formula & space group & case & theory & remark & calculated bandgap energy [eV] \\
\hline
(112̄0)-oriented CaSb surface & #160 & 4.8 Å thick film & PBEsol & - & 0.45 \\
(010)-oriented Sc₃Cu surface & #71 & 9.5 Å thick film & PBEsol & - & 0.00 \\
W4Pt5Cu & P4/mmm & (101) surface, 10.8 Å film & HSE06 & - & 0.00 \\
(010)-oriented CuAlSeTe surface & #9 & 4.1 Å thick film & HISS & - & 3.67 \\
(001)-oriented Na₃NbSe₄ surface & #217 & 14.7 Å thick film & TASK & - & 2.19 \\
(112̄0)-oriented YbHgSn surface & #186 & 4.8 Å thick film & HSEsol & - & 0.00 \\
(010)-oriented ordered Mg₀.₅Hg₀.₅Se surface & #8 & 4.3 Å thick film & HSE06 & - & 2.81 \\
(101̄1)-oriented Ir₃Co₂ surface & #166 & 6.9 Å thick film & r2SCAN & - & 0.00 \\
Li₂Sr₂AsP & #26 & - & HSE06 & - & 1.79 \\
PtGeTe & #29 & - & r2SCAN+rVV10 & - & 0.19 \\
TaNbSnTe₆ & #8 & - & rVV10 & - & 0.00 \\
RbKPt2O4 & Amm2 & - & PBEsol & - & 0.00 \\
(001)-oriented MgTi₄N₅ surface & #71 & 7.5 Å thick film & HISS & - & 0.00 \\
(010)-oriented In₄GaP₄Sb surface & #44 & 6.3 Å thick film & r2SCAN & doubtful: so small a gap may close between the k-points & 0.02 \\
Zr10Ga6N & P-31m & (11-20) surface, 8.1 Å film & BEEF-vdW & - & 0.00 \\
Au₃TaSe₄ & #215 & - & HSE06 & - & 1.22 \\
(110)-oriented ScInMnSe₃ surface & #63 & 11.1 Å thick film & HSE06 & not the ground state; doubtful & 0.69 \\
KAgSe & #129 & - & BLYP & - & 0.51 \\
(100)-oriented Fr₂MoOCl₅ surface & #107 & 14.5 Å thick film & HSEsol & - & 2.47 \\
(0001)-oriented Ni₃AuSb₈ surface & #148 & 10.9 Å thick film & HSE06 & - & 0.00 \\
Ba2GeO2S2 & P21/m & (010) surface, 6.1 Å film & HSE06 & - & 4.35 \\
(110)-oriented MgZrPdAg surface & #216 & 13.9 Å thick film & LDA & - & 0.00 \\
(110)-oriented Ir₃Ga₂Al surface & #123 & 8.5 Å thick film & HSEsol & - & 0.00 \\
CaIn2Ir4Sn4 & I-42m & (001) surface, 4.8 Å film & optB88-vdW & - & 0.00 \\
(100)-oriented ZrTiAs₂Te₂ surface & #44 & 5.4 Å thick film & PBEsol & - & 0.00 \\
Sr₆ZnBi₂ & #189 & - & HSE12 & - & 0.00 \\
(001)-oriented AuAl₈ surface & #139 & 8.0 Å thick film & HSE03 & - & 0.00 \\
(101̄0)-oriented Ti₃Ir₂Zn₃ surface & #189 & 18.1 Å thick film & PBEsol & - & 0.00 \\
(010)-oriented Rb₂MgZn₂Se₄ surface & #12 & 8.0 Å thick film & HISS & - & 2.64 \\
ZrTiGe & Ima2 & - & HSE06 & - & 0.00 \\
MgTaPt2 & P4/mmm & (110) surface, 12.1 Å film & MS1 & - & 0.00 \\
U4Ir4TlIn & P4/m & - & r2SCAN & - & 0.00 \\